Relaxed structures from a DFT study of an O vacancy near the interface of amorphous La2O3 on amorphous HfO2

They can include metastable forms and reference structures, such as a clean host or a free molecule. Learned potentials proposed many of the starting structures, and made any amorphous part.

A reaction's end (HHf40La36O133, charge +1), relaxed in r2SCAN:
210
Lattice="11 0 0 0 11 0 0 0 24.8596" pbc="T T T"
La 1.99 9.177 0.112
La 1.23 4.694 0.308
O 4.409 6.159 0.291
O 8.268 2.147 0.373
Hf 9.684 7.123 0.366
O 0.599 7.368 0.872
La 7.592 10.548 0.911
O 0.719 10.827 0.905
La 4.371 1.943 1.107
O 0.313 3.037 1.503
La 7.588 4.36 1.47
O 8.878 8.534 1.455
O 5.904 8.583 1.579
O 9.499 5.645 1.74
O 2.912 8.569 2.078
O 6.034 0.622 2.28
O 3.722 3.823 2.359
La 4.045 6.023 2.847
La 0.782 0.826 2.989
O 3.27 0.858 3.117
O 6.393 5.727 3.057
La 0.812 8.017 3.346
La 4.578 9.808 3.254
La 7.72 7.728 3.429
O 9.533 0.175 3.468
O 8.179 3.482 3.547
La 10.615 4.322 3.671
O 1.598 5.926 3.792
La 7.601 1.238 4.027
O 1.006 2.639 4.529
La 3.49 2.795 4.528
O 9.756 7.878 4.484
O 6.636 9.443 4.52
O 1.143 10.069 4.519
O 4.304 4.962 5.047
O 3.891 8.241 5.021
O 5.79 2.28 5.266
La 6.64 4.534 5.276
La 9.911 10.109 5.734
O 7.364 6.68 5.822
O 10.035 4.423 5.867
O 8.51 0.953 6.265
La 2.625 6.453 6.308
La 2.677 10.473 6.284
O 0.711 7.764 6.521
La 9.643 6.616 6.632
La 5.713 8.232 6.574
O 2.859 1.974 6.751
La 0.525 2.699 6.871
O 5.066 10.466 7.12
O 0.587 10.928 7.257
La 6.526 1.253 7.393
O 1.695 4.622 7.632
O 9.137 8.866 7.704
O 6.492 3.574 7.945
O 4.387 5.906 7.865
O 3.119 8.688 7.903
La 3.957 3.586 8.211
La 0.695 8.875 8.585
O 9.616 6.091 8.967
O 5.986 8.15 9.115
O 0.487 2.464 9.293
La 4.45 9.983 9.41
O 7.37 0.251 9.524
O 4.511 1.426 9.496
La 7.699 4.882 9.555
La 8.121 8.914 9.751
La 9.636 1.092 9.898
La 0.572 4.993 9.908
La 3.963 6.668 9.958
O 1.694 7.124 10.039
O 2.175 10.344 10.019
O 2.914 4.105 10.337
O 10.275 9.835 10.382
La 2.227 1.498 10.528
O 9.076 3.372 10.546
O 5.912 4.106 11.126
La 6.191 1.81 11.258
O 3.954 8.606 11.574
O 7.803 6.027 11.709
La 1.327 8.931 11.817
H 10.681 0.385 12.13
O 0.167 1.236 12.113
O 8.469 1.166 12.099
O 3.9 1.645 12.3
O 4.431 5.893 12.332
O 10.784 7.131 12.343
O 0.905 4.63 12.394
O 7.73 9.558 12.374
La 3.154 3.922 12.745
Hf 6.386 5.16 12.818
La 9.691 3.158 12.878
La 8.67 7.667 13.151
O 2.105 10.749 13.241
O 7.26 3.319 13.349
Hf 4.234 7.689 13.315
Hf 8.104 0.031 13.629
O 6.081 0.789 13.57
O 2.226 7.476 13.559
O 6.226 7.196 13.693
Hf 0.717 6.175 13.784
Hf 3.957 0.38 13.934
O 4.402 9.428 14.41
Hf 0.657 0.499 14.457
O 1.305 2.362 14.535
O 5.23 4.37 14.467
O 9.694 1.331 14.562
O 10.562 4.558 14.7
O 7.878 5.811 14.835
Hf 6.296 2.484 14.94
O 2.38 5.039 14.861
O 4.187 1.993 15.027
O 10.31 7.219 15.043
O 4.43 7.045 15.478
O 7.66 8.934 15.476
O 7.49 0.784 15.673
Hf 6.539 7.1 15.753
O 2.576 10.916 15.844
Hf 1.11 3.749 15.961
O 8.075 3.318 16.072
Hf 4.106 4.883 16.102
Hf 9.342 5.351 16.152
Hf 9.69 8.8 16.197
O 10.956 10.883 16.284
Hf 3.927 9.066 16.374
O 5.062 10.992 16.42
Hf 9.264 1.392 16.739
O 2.891 3.405 16.84
O 5.438 3.001 16.851
O 0.363 5.624 16.893
Hf 6.795 10.253 17.013
O 10.688 2.858 17.119
O 8.661 7.117 17.071
Hf 3.75 1.517 17.151
O 5.909 5.553 17.193
O 2.206 8.346 17.164
O 5.718 8.444 17.199
O 8.79 10.372 17.462
O 3.308 6.006 17.623
Hf 1.449 10.28 17.634
O 10.855 8.839 17.848
Hf 7.075 3.64 17.881
O 1.853 1.341 18.05
O 8.749 4.821 18.077
O 7.831 1.778 18.202
O 3.484 10.277 18.227
Hf 1.393 6.575 18.307
O 10.07 1.033 19.01
O 1.407 4.471 18.993
Hf 4.8 6.224 18.961
O 6.235 10.281 18.966
O 4.61 1.657 19.119
Hf 0.577 2.596 19.158
Hf 8.867 6.457 19.228
O 8.475 8.453 19.25
Hf 9.819 9.99 19.359
O 6.818 6.477 19.616
O 0.897 10.346 19.614
O 10.839 6.876 19.677
O 4.441 4.518 19.817
O 7.026 3.405 19.878
Hf 4.459 10.757 19.934
O 2.696 6.608 20.075
O 4.761 7.912 20.08
Hf 6.668 8.582 20.145
O 9.944 3.242 20.318
Hf 8.419 1.839 20.358
O 1.717 2.571 20.83
Hf 5.243 2.809 20.789
Hf 2.419 4.644 20.821
O 8.491 10.746 20.801
O 3.132 9.616 21.131
O 9.046 5.81 21.304
O 10.334 9.071 21.252
O 5.732 9.932 21.391
O 0.636 5.164 21.51
Hf 1.211 9.912 21.509
O 4.114 1.027 21.638
O 6.694 1.65 21.64
O 7.548 7.909 21.799
Hf 3.605 7.619 21.853
O 3.724 3.477 22.021
Hf 10.817 6.985 21.95
Hf 10.1 4.005 22.288
O 6.117 4.213 22.307
O 9.069 2.171 22.415
O 1.532 8.084 22.447
Hf 7.349 5.919 22.531
O 2.981 5.815 22.58
Hf 8.555 9.532 22.552
O 1.081 0.408 22.716
O 5.372 6.66 22.692
Hf 2.474 1.989 22.819
Hf 5.002 10.697 23.116
O 0.646 3.095 23.36
O 9.682 8.041 23.373
Hf 7.249 2.547 23.501
O 8.394 4.369 23.456
Hf 4.507 4.752 23.616
O 4.113 8.807 23.634
O 10.614 5.72 23.672
O 6.701 9.42 23.825
O 9.089 10.705 23.971
O 3.369 0.559 24.118
O 6.053 0.967 24.205
O 3.075 3.366 24.366
O 7.408 6.61 24.472
La 10.475 1.419 24.593
Hf 5.68 7.735 24.662
O 5.851 3.622 24.775

A reaction's end (HHf40La36O133, charge +1), relaxed in r2SCAN:
210
Lattice="11 0 0 0 11 0 0 0 24.8596" pbc="T T T"
La 1.984 9.151 0.097
La 1.221 4.701 0.318
O 4.432 6.159 0.294
O 8.287 2.161 0.356
Hf 9.683 7.106 0.354
O 0.604 7.341 0.87
La 7.619 10.543 0.913
O 0.733 10.82 0.874
La 4.392 1.932 1.103
O 8.879 8.516 1.446
O 0.336 3.016 1.512
La 7.603 4.327 1.474
O 5.929 8.561 1.583
O 9.516 5.613 1.721
O 2.925 8.54 2.058
O 6.042 0.594 2.274
O 3.8 3.775 2.388
La 4.081 5.982 2.852
La 0.805 0.772 2.975
O 3.289 0.824 3.132
O 6.418 5.696 3.066
La 4.587 9.769 3.23
La 0.866 7.93 3.349
O 9.537 0.14 3.44
La 7.739 7.693 3.416
O 8.167 3.424 3.545
La 10.623 4.228 3.688
O 1.615 5.819 3.766
La 7.586 1.177 4.056
O 9.789 7.804 4.457
O 6.662 9.422 4.515
O 1.184 10.001 4.482
O 1.007 2.56 4.553
La 3.499 2.75 4.551
O 4.325 4.92 5.049
O 3.928 8.167 4.993
O 5.814 2.224 5.331
La 6.656 4.476 5.271
La 9.952 10.052 5.671
O 7.382 6.623 5.813
O 9.992 4.307 5.888
O 8.572 0.896 6.253
La 2.682 6.353 6.334
La 2.734 10.444 6.253
O 0.759 7.647 6.494
La 5.753 8.221 6.543
La 9.682 6.524 6.574
O 2.847 1.898 6.755
La 0.489 2.557 6.926
O 5.129 10.44 7.153
O 0.649 10.824 7.191
La 6.663 1.16 7.484
O 9.11 8.782 7.549
O 1.626 4.538 7.678
O 4.368 5.753 7.913
O 3.167 8.629 7.882
O 6.483 3.435 8.038
La 3.938 3.435 8.276
La 0.785 8.803 8.525
O 9.48 6.236 8.972
O 6.017 8.062 9.069
O 0.459 2.316 9.342
La 4.5 9.953 9.436
O 4.487 1.367 9.586
La 7.688 4.767 9.559
La 8.29 8.427 9.565
O 7.364 0.174 9.726
La 0.608 4.911 9.903
La 4.015 6.614 9.962
O 1.715 7.048 10.023
O 2.159 10.29 10.007
La 9.673 0.865 10.239
O 2.866 4.037 10.374
O 10.255 9.541 10.374
O 9.1 3.358 10.589
La 2.149 1.416 10.696
O 5.899 4.152 11.126
La 6.149 1.832 11.319
H 7.475 10.24 11.475
O 7.763 6.131 11.641
O 3.96 8.588 11.553
La 1.324 8.87 11.771
O 8.367 1.162 12.222
O 0.122 1.316 12.243
O 7.526 9.661 12.264
O 3.885 1.69 12.376
O 0.913 4.658 12.413
O 4.434 5.918 12.357
O 10.75 7.107 12.352
La 3.149 3.946 12.776
Hf 6.395 5.226 12.814
La 9.685 3.198 12.882
La 8.681 7.731 13.098
O 2.109 10.756 13.194
O 7.231 3.377 13.345
Hf 4.235 7.729 13.322
O 2.223 7.49 13.554
O 6.039 0.828 13.653
O 6.242 7.277 13.674
Hf 8.068 0.103 13.823
Hf 0.719 6.186 13.806
Hf 3.922 0.419 14.014
Hf 0.531 0.583 14.166
O 4.416 9.467 14.414
O 5.239 4.441 14.479
O 9.585 1.383 14.585
O 1.29 2.349 14.629
O 10.573 4.591 14.723
O 7.901 5.878 14.752
O 2.377 5.068 14.883
Hf 6.271 2.569 14.957
O 10.303 7.287 15.008
O 4.174 2.073 15.067
O 7.655 9.092 15.368
O 4.456 7.09 15.481
O 7.469 0.885 15.736
Hf 6.578 7.176 15.738
O 2.682 10.919 15.877
Hf 1.118 3.778 16
O 8.076 3.415 16.073
Hf 4.119 4.939 16.116
Hf 9.334 5.432 16.128
Hf 9.708 8.915 16.111
O 10.975 10.89 16.146
O 5.091 0.058 16.448
Hf 3.945 9.118 16.389
Hf 9.293 1.446 16.765
O 5.447 3.077 16.878
O 2.903 3.468 16.879
O 0.351 5.699 16.892
O 8.582 7.208 16.983
Hf 6.803 10.316 17.048
Hf 3.751 1.566 17.164
O 10.678 2.92 17.151
O 5.931 5.62 17.192
O 2.216 8.389 17.152
O 5.767 8.505 17.188
O 8.81 10.429 17.44
O 3.324 6.068 17.631
Hf 1.442 10.335 17.557
O 10.849 8.893 17.788
Hf 7.096 3.713 17.886
O 1.84 1.381 18.018
O 8.765 4.91 18.063
O 7.86 1.843 18.209
Hf 1.403 6.635 18.296
O 3.485 10.31 18.25
O 10.1 1.052 18.985
O 1.411 4.516 18.985
Hf 4.819 6.265 18.964
O 6.249 10.338 18.988
O 4.609 1.696 19.128
Hf 0.587 2.638 19.16
Hf 8.879 6.513 19.234
O 8.475 8.498 19.222
Hf 9.848 10.009 19.335
O 6.833 6.512 19.633
O 0.921 10.342 19.579
O 10.853 6.944 19.669
O 4.453 4.559 19.817
O 7.039 3.45 19.882
Hf 4.462 10.794 19.939
O 2.709 6.648 20.081
O 4.773 7.96 20.069
Hf 6.68 8.624 20.149
O 9.952 3.265 20.307
Hf 8.426 1.862 20.353
O 1.73 2.606 20.823
Hf 5.255 2.847 20.787
Hf 2.43 4.682 20.815
O 8.509 10.771 20.784
O 10.344 9.102 21.246
O 3.156 9.653 21.16
O 9.06 5.845 21.282
O 5.748 9.961 21.399
O 0.642 5.195 21.496
Hf 1.226 9.942 21.483
O 4.13 1.061 21.646
O 6.711 1.679 21.623
O 7.571 7.938 21.791
Hf 10.831 7.015 21.946
Hf 3.617 7.643 21.85
O 3.728 3.508 22.016
Hf 10.115 4.025 22.278
O 6.119 4.234 22.305
O 9.09 2.185 22.406
O 1.543 8.114 22.437
Hf 7.356 5.937 22.506
Hf 8.578 9.556 22.541
O 2.989 5.841 22.585
O 1.087 0.445 22.681
O 5.384 6.684 22.68
Hf 2.49 2.013 22.813
Hf 5.003 10.705 23.121
O 0.655 3.123 23.359
O 8.402 4.385 23.423
O 9.708 8.069 23.377
Hf 7.263 2.558 23.489
Hf 4.514 4.764 23.619
O 4.121 8.814 23.646
O 10.618 5.734 23.659
O 6.711 9.427 23.83
O 9.097 10.725 23.967
O 3.369 0.574 24.113
O 6.069 0.975 24.194
O 3.085 3.385 24.372
O 7.427 6.619 24.449
La 10.495 1.427 24.579
Hf 5.698 7.741 24.655
O 5.866 3.623 24.766

A reaction's end (HHf40La36O133, charge +1), relaxed in r2SCAN:
210
Lattice="11 0 0 0 11 0 0 0 24.8596" pbc="T T T"
La 1.982 9.162 0.106
La 1.218 4.698 0.346
O 4.418 6.177 0.288
O 8.271 2.172 0.377
Hf 9.682 7.116 0.356
O 0.598 7.357 0.872
La 7.613 10.55 0.936
O 0.727 10.829 0.874
La 4.364 1.944 1.109
O 8.869 8.519 1.447
O 0.314 3.018 1.51
La 7.588 4.362 1.469
O 5.913 8.587 1.577
O 9.517 5.623 1.719
O 2.908 8.547 2.066
O 6.012 0.607 2.275
O 3.708 3.804 2.358
La 4.037 6.007 2.845
La 0.758 0.785 2.972
O 3.251 0.833 3.121
O 6.379 5.712 3.051
La 4.567 9.789 3.237
O 9.479 0.141 3.378
La 7.704 7.707 3.414
La 0.816 7.953 3.351
O 8.155 3.474 3.545
La 10.6 4.266 3.691
O 1.583 5.846 3.762
La 7.576 1.231 4.015
O 0.973 2.573 4.541
La 3.457 2.765 4.531
O 9.742 7.83 4.457
O 6.621 9.416 4.516
O 1.11 10.02 4.482
O 4.286 4.935 5.027
O 3.873 8.179 4.981
O 5.773 2.259 5.288
La 6.608 4.506 5.269
La 9.882 10.058 5.684
O 7.34 6.646 5.805
O 10.005 4.346 5.884
O 8.521 0.915 6.196
La 2.66 10.435 6.241
La 2.623 6.369 6.309
O 0.702 7.664 6.471
La 5.692 8.211 6.539
La 9.622 6.551 6.602
O 2.824 1.894 6.727
La 0.483 2.58 6.9
O 5.069 10.44 7.112
O 0.576 10.841 7.193
La 6.593 1.192 7.41
O 1.665 4.529 7.644
O 9.107 8.81 7.64
O 4.36 5.797 7.865
O 3.096 8.633 7.858
O 6.493 3.474 8.014
La 3.922 3.463 8.24
La 0.672 8.796 8.526
O 9.619 6.053 8.934
O 5.946 8.107 9.071
O 0.507 2.341 9.322
La 4.39 9.952 9.373
O 7.435 0.205 9.54
O 4.483 1.355 9.537
La 7.739 4.807 9.547
La 8.096 8.848 9.676
La 0.573 4.904 9.869
La 3.976 6.625 9.922
O 1.695 7.072 10.02
O 2.106 10.305 9.994
La 9.728 0.944 10.183
O 2.925 4.043 10.344
O 10.261 9.604 10.375
O 9.194 3.408 10.564
La 2.151 1.42 10.698
O 5.919 4.062 11.133
La 6.148 1.756 11.238
O 3.981 8.604 11.536
O 7.802 6.034 11.687
La 1.313 8.863 11.753
O 8.37 1.211 12.12
O 0.127 1.305 12.238
O 3.911 1.645 12.346
O 4.473 5.899 12.3
O 0.972 4.591 12.378
O 10.771 7.064 12.367
O 7.71 9.562 12.414
La 3.225 3.913 12.716
Hf 6.399 5.142 12.785
La 9.698 3.201 12.866
La 8.661 7.672 13.134
O 2.104 10.751 13.186
Hf 4.274 7.707 13.278
O 7.272 3.352 13.391
O 2.285 7.427 13.475
Hf 8.039 0.065 13.645
O 6.056 0.8 13.61
Hf 0.811 6.094 13.729
O 6.263 7.169 13.702
Hf 3.913 0.376 13.988
Hf 0.505 0.566 14.171
H 10.853 8.468 14.399
O 4.422 9.431 14.404
O 9.589 1.391 14.546
O 5.253 4.404 14.472
O 1.293 2.324 14.635
O 10.581 4.645 14.705
O 2.405 5.013 14.852
O 8.014 5.912 14.927
O 4.178 2.024 15.046
Hf 6.28 2.505 14.954
O 10.714 7.631 14.971
O 4.438 7.056 15.457
O 7.668 8.918 15.56
O 7.47 0.813 15.71
Hf 6.531 7.107 15.755
O 2.662 10.883 15.867
Hf 1.149 3.744 15.993
O 8.055 3.367 16.112
Hf 4.125 4.909 16.101
O 10.947 10.946 16.2
Hf 9.349 5.188 16.267
Hf 9.679 8.943 16.276
O 5.078 0.015 16.433
Hf 3.915 9.093 16.381
Hf 9.258 1.437 16.726
O 5.431 3.027 16.858
O 2.92 3.455 16.875
O 0.373 5.668 16.865
Hf 6.782 10.273 17.047
O 10.596 3.002 17.105
O 8.948 7.092 17.075
Hf 3.754 1.54 17.155
O 5.929 5.581 17.188
O 2.201 8.39 17.19
O 5.707 8.45 17.218
O 8.788 10.446 17.477
O 3.325 6.05 17.611
Hf 1.435 10.369 17.586
Hf 7.032 3.649 17.941
O 10.87 8.967 17.89
O 1.806 1.428 17.969
O 7.823 1.812 18.222
O 8.697 4.823 18.183
O 3.467 10.356 18.247
Hf 1.409 6.613 18.286
O 10.072 1.091 18.99
O 1.404 4.51 18.979
Hf 4.807 6.272 18.96
O 6.232 10.323 18.983
O 4.61 1.7 19.128
Hf 0.568 2.646 19.172
Hf 8.901 6.527 19.217
O 8.473 8.521 19.205
Hf 9.839 10.061 19.387
O 6.831 6.535 19.593
O 0.919 10.454 19.622
O 10.871 6.931 19.67
O 4.468 4.551 19.807
O 7.024 3.429 19.927
Hf 4.457 10.795 19.946
O 2.72 6.635 20.06
O 4.768 7.956 20.081
Hf 6.678 8.617 20.148
O 9.947 3.272 20.333
Hf 8.415 1.874 20.38
O 1.72 2.605 20.815
Hf 5.235 2.836 20.812
Hf 2.428 4.686 20.812
O 8.496 10.789 20.82
O 3.146 9.65 21.145
O 10.346 9.109 21.245
O 9.063 5.849 21.3
O 5.739 9.959 21.401
O 0.646 5.192 21.502
Hf 1.224 9.954 21.498
O 4.114 1.062 21.646
O 6.687 1.668 21.658
O 7.573 7.935 21.786
Hf 10.832 7.015 21.95
Hf 3.619 7.653 21.854
O 3.711 3.512 22.019
Hf 10.107 4.038 22.295
O 6.108 4.238 22.317
O 9.071 2.198 22.423
O 1.544 8.113 22.436
Hf 7.355 5.94 22.518
O 2.994 5.848 22.569
Hf 8.561 9.556 22.564
O 1.079 0.447 22.705
O 5.384 6.694 22.684
Hf 2.471 2.019 22.823
Hf 5.007 10.721 23.124
O 0.648 3.123 23.364
O 8.393 4.394 23.447
O 9.706 8.074 23.376
Hf 7.247 2.565 23.512
Hf 4.503 4.776 23.623
O 4.121 8.831 23.641
O 10.622 5.74 23.665
O 6.715 9.435 23.826
O 9.088 10.729 23.984
O 3.368 0.588 24.112
O 6.06 0.98 24.218
O 3.073 3.394 24.369
O 7.42 6.63 24.457
La 10.478 1.436 24.589
Hf 5.692 7.753 24.655
O 5.847 3.634 24.778

A reaction's end (HHf40La36O133, charge +1), relaxed in r2SCAN:
210
Lattice="11 0 0 0 11 0 0 0 24.8596" pbc="T T T"
La 1.981 9.163 0.101
La 1.226 4.695 0.326
O 4.419 6.162 0.288
O 8.273 2.162 0.368
Hf 9.682 7.113 0.357
O 0.6 7.353 0.869
La 7.611 10.546 0.922
O 0.727 10.83 0.877
La 4.368 1.942 1.106
O 8.875 8.52 1.448
O 0.319 3.024 1.504
La 7.588 4.357 1.466
O 5.913 8.573 1.581
O 9.51 5.628 1.727
O 2.909 8.55 2.063
O 6.017 0.604 2.266
O 3.725 3.805 2.362
La 4.045 6.012 2.847
La 0.77 0.797 2.973
O 3.259 0.84 3.13
O 6.387 5.713 3.055
La 4.569 9.789 3.235
La 0.815 7.965 3.343
O 9.498 0.15 3.399
La 7.71 7.711 3.418
O 8.164 3.472 3.541
La 10.604 4.278 3.685
O 1.593 5.866 3.772
La 7.579 1.23 4.012
O 0.981 2.589 4.542
La 3.468 2.78 4.534
O 9.748 7.842 4.466
O 6.625 9.423 4.516
O 1.125 10.027 4.482
O 4.295 4.946 5.04
O 3.889 8.193 4.988
O 5.783 2.267 5.282
La 6.623 4.513 5.271
La 9.896 10.078 5.682
O 7.344 6.66 5.816
O 10.006 4.37 5.879
O 8.519 0.929 6.198
La 2.676 10.466 6.238
La 2.625 6.396 6.316
O 0.702 7.681 6.494
La 5.699 8.227 6.543
La 9.627 6.57 6.617
O 2.837 1.929 6.744
La 0.485 2.618 6.9
O 5.092 10.458 7.128
O 0.595 10.868 7.19
La 6.597 1.224 7.412
O 1.666 4.558 7.65
O 9.123 8.842 7.649
O 3.1 8.681 7.85
O 4.353 5.833 7.883
O 6.487 3.515 7.997
La 3.921 3.504 8.241
La 0.681 8.84 8.53
O 9.609 6.076 8.956
O 5.954 8.112 9.113
O 0.479 2.38 9.316
La 4.403 9.97 9.379
O 7.423 0.237 9.546
O 4.479 1.387 9.545
La 7.716 4.843 9.556
La 8.105 8.909 9.675
La 0.57 4.944 9.896
La 3.992 6.63 9.957
O 1.715 7.096 10.02
O 2.13 10.33 9.995
La 9.713 0.995 10.189
O 2.881 4.04 10.366
O 10.276 9.654 10.394
O 9.133 3.398 10.56
La 2.157 1.463 10.65
O 5.881 4.127 11.114
La 6.124 1.815 11.251
O 3.946 8.603 11.565
La 1.344 8.868 11.745
O 7.864 5.929 11.771
O 8.352 1.222 12.138
O 0.123 1.376 12.243
O 4.407 5.905 12.346
O 3.867 1.658 12.358
O 0.911 4.677 12.418
O 10.795 7.149 12.361
O 7.734 9.569 12.385
La 3.122 3.934 12.767
Hf 6.351 5.154 12.817
La 9.617 3.262 12.869
La 8.664 7.65 13.111
O 2.059 10.731 13.227
Hf 4.238 7.713 13.318
O 7.201 3.332 13.363
Hf 7.992 0.056 13.638
O 6.039 0.786 13.591
O 2.239 7.504 13.574
O 6.237 7.198 13.676
Hf 0.738 6.198 13.813
Hf 3.895 0.377 13.984
H 9.81 9.835 14.091
Hf 0.525 0.687 14.161
O 4.442 9.451 14.419
O 9.59 1.39 14.548
O 5.216 4.394 14.483
O 1.364 2.364 14.633
O 10.582 4.59 14.731
O 2.383 5.066 14.89
O 7.909 5.854 14.867
Hf 6.27 2.498 14.966
O 10.353 7.328 15.005
O 4.198 2 15.063
O 4.456 7.074 15.48
O 7.694 8.966 15.462
O 7.466 0.809 15.695
Hf 6.549 7.132 15.748
O 2.711 10.899 15.889
Hf 1.133 3.792 16.028
O 8.081 3.349 16.084
Hf 4.122 4.917 16.119
O 10.988 10.809 16.079
Hf 9.355 5.365 16.183
Hf 9.725 8.854 16.17
Hf 3.953 9.11 16.401
O 5.112 0.019 16.488
Hf 9.252 1.44 16.72
O 5.447 3.038 16.869
O 2.922 3.444 16.87
O 0.375 5.682 16.894
O 10.661 2.91 17.122
O 8.739 7.159 17.085
Hf 6.827 10.27 17.054
Hf 3.757 1.529 17.162
O 5.931 5.589 17.195
O 2.22 8.38 17.163
O 5.761 8.463 17.213
O 8.833 10.428 17.443
O 3.325 6.054 17.63
Hf 1.439 10.326 17.551
O 10.859 8.877 17.824
Hf 7.081 3.671 17.898
O 1.821 1.372 17.989
O 8.751 4.856 18.097
O 7.841 1.807 18.203
Hf 1.413 6.635 18.308
O 3.474 10.306 18.26
O 10.09 1.055 19
O 1.408 4.494 18.974
Hf 4.818 6.253 18.967
O 6.253 10.314 18.994
O 4.606 1.682 19.131
Hf 0.575 2.619 19.162
Hf 8.885 6.506 19.227
O 8.473 8.5 19.236
Hf 9.841 10.019 19.355
O 6.834 6.504 19.624
O 0.918 10.354 19.579
O 10.856 6.925 19.677
O 4.453 4.544 19.815
O 7.032 3.426 19.888
Hf 4.466 10.781 19.943
O 2.703 6.633 20.073
O 4.768 7.941 20.079
Hf 6.676 8.606 20.157
O 9.95 3.26 20.316
Hf 8.425 1.856 20.365
O 1.726 2.588 20.814
Hf 5.248 2.83 20.795
Hf 2.424 4.667 20.808
O 8.511 10.772 20.802
O 10.344 9.096 21.248
O 3.152 9.642 21.152
O 9.06 5.834 21.299
O 5.744 9.947 21.406
O 0.642 5.182 21.497
Hf 1.225 9.935 21.481
O 4.125 1.05 21.648
O 6.702 1.666 21.636
O 7.57 7.927 21.799
Hf 10.83 7.006 21.95
Hf 3.615 7.638 21.857
O 3.719 3.498 22.014
Hf 10.109 4.025 22.285
O 6.115 4.226 22.306
O 9.078 2.186 22.412
O 1.542 8.107 22.437
Hf 7.355 5.93 22.518
O 2.988 5.833 22.574
Hf 8.571 9.55 22.552
O 1.083 0.433 22.685
O 5.381 6.678 22.684
Hf 2.48 2.004 22.815
Hf 5.003 10.704 23.125
O 0.652 3.114 23.356
O 8.397 4.382 23.443
O 9.705 8.065 23.376
Hf 7.252 2.556 23.501
Hf 4.508 4.763 23.616
O 4.118 8.813 23.644
O 10.621 5.73 23.663
O 6.709 9.426 23.832
O 9.091 10.721 23.975
O 3.364 0.571 24.115
O 6.059 0.975 24.203
O 3.078 3.38 24.365
O 7.421 6.617 24.46
La 10.482 1.431 24.583
Hf 5.692 7.742 24.658
O 5.853 3.625 24.77
